Simulation summary

PBEsol gives InPd2Sb [Pmn21] a ΔH_f of -0.5 eV atom⁻¹.
vdW-DF-cx predicts that SiSn [I-4m2] (remark: doubtful: it includes the strain energy of another functional's geometry) has a ΔH_f of 0.3 eV atom⁻¹.
LDA gives GaAl2Br9 [P-3m1] (remark: doubtful: it includes the strain energy of another functional's geometry) a ΔH_f of -1.0 eV atom⁻¹.
PET-MAD-S 1.6 (machine-learned potential) predicts that GaAlHf4 [P4/mcc] has a ΔH_f of -0.4 eV atom⁻¹.
PET-OMat-S (machine-learned potential) predicts that MnFePtNi [Pmmm] (remark: not the ground state) has a ΔH_f of -0.2 eV atom⁻¹.
PBEsol predicts that a nanosheet of TiNiO2Br2 has a ΔH_f of -1.6 eV atom⁻¹.
PBE predicts that ZnHgSe2 [P3m1] has a ΔH_f of -0.4 eV atom⁻¹.
PBE predicts that Ge5Si [I-4m2] has a ΔH_f of 0.0 eV atom⁻¹.
PBE predicts that MoTi3Si4 [Pm] has a ΔH_f of -0.6 eV atom⁻¹.
PBEsol predicts that GaAgOS [R3m] has a ΔH_f of -0.6 eV atom⁻¹.
PBEsol gives Ba4Y2ScSbSe10 [Cm] a ΔH_f of -1.7 eV atom⁻¹.
PBE gives TiZrSr2O6 [P4/mbm] a ΔH_f of -3.2 eV atom⁻¹.
PBEsol gives MgCuHBr2 [P2/m] a ΔH_f of -0.5 eV atom⁻¹.
PBE predicts that zirconium cobalt trihydride [Cmcm] has a ΔH_f of -0.4 eV atom⁻¹.
r²SCAN gives SiGa [I-4m2] a ΔH_f of 0.4 eV atom⁻¹.
PET-OMat-S (machine-learned potential) predicts that Al3GaCu2 [Pmmm] has a ΔH_f of 0.0 eV atom⁻¹.
r²SCAN predicts that ReSSe [R3m] (remark: doubtful: it includes the strain energy of another functional's geometry) has a ΔH_f of -0.2 eV atom⁻¹.
LAK gives vacancy-ordered double perovskite Rb2WCl6 [Fm-3m] (remark: doubtful: it includes the strain energy of another functional's geometry) a ΔH_f of -1.6 eV atom⁻¹. Experiment gives it a formation enthalpy of -1429 kJ/mol (single crystal, 298 K).
MACE-MPA-0 (machine-learned potential) gives Cu4PtFeMn2 [Pmm2] a ΔH_f of 0.0 eV atom⁻¹.
PBE predicts that alpha′-V2NaO5 (geometry optimized from Pmmn) (remark: doubtful: it includes the strain energy of another functional's geometry) has a ΔH_f of -2.3 eV atom⁻¹.
PBE+D4 predicts that Al3Ga3N5P [Cm] has a ΔH_f of -0.8 eV atom⁻¹.
LDA gives Au4MgS6 [R-3m] a ΔH_f of -0.2 eV atom⁻¹.
PBEsol predicts that SnGe4Pb [C2] has a ΔH_f of 0.2 eV atom⁻¹.
LAK gives GaIn2As3 [Cm] (remark: doubtful: it includes the strain energy of another functional's geometry) a ΔH_f of -0.4 eV atom⁻¹.
PBE predicts that Sn2Pb5S5Se2 [R3m] has a ΔH_f of -0.5 eV atom⁻¹.
PBE predicts that PtV3Si4 [Pm] (remark: doubtful: it includes the strain energy of another functional's geometry) has a ΔH_f of -0.3 eV atom⁻¹.
rev-vdW-DF2 predicts that CdZnSe2 [P4mm] has a ΔH_f of -0.1 eV atom⁻¹.
PET-OMAD-S (machine-learned potential) predicts that Sr2RbAsI2 [P-6m2] has a ΔH_f of -1.4 eV atom⁻¹.
PET-OMat-S+D3(BJ) (machine-learned potential) predicts that In2PAs [Pmn21] has a ΔH_f of -0.2 eV atom⁻¹.
MACE-MPA-0 (machine-learned potential) predicts that WReS3Se [P3m1] (remark: doubtful: it includes the strain energy of another functional's geometry) has a ΔH_f of -0.5 eV atom⁻¹.
PBE+D3(BJ) gives PNbS4 [P-6m2] a ΔH_f of -0.5 eV atom⁻¹.
revPBE gives Pt2NI [P-4m2] (remark: doubtful: it includes the strain energy of another functional's geometry) a ΔH_f of 0.8 eV atom⁻¹.